DFT results

perovskite SrTiO3 with 2 Na for Sr and 1 O vacancy in 8 formula units, lowest arrangement found, stress-free, space group P1, pseudocubic axes a ≤ b ≤ c | PBEsol on r2SCAN+rVV10 geometries (remark: not checked against measurements; its symmetry isn't settled) | mean Z*aa(Ti) 7.08 e | average Born dynamical charge of Ti along b 6.98 e | ⟨Z*cc⟩ of Ti 6.29 e | mean Z*aa(O) -3.21 e | average Born dynamical charge of O along b -3.16 e | ⟨Z*cc⟩ of O -2.97 e